Calculated properties

compound	symmetry	case	theory	result
Heusler MnCo$_{2}$Ge	-	(110) surface plane	PET-MAD	adsorption energy of whole N2 by a learned potential, which relaxed the structures -1.33 eV
Ti$_{8}$O$_{2}$N$_{3}$	C2/m, No. 12	(221) surface plane	r2SCAN	work function 3.20 eV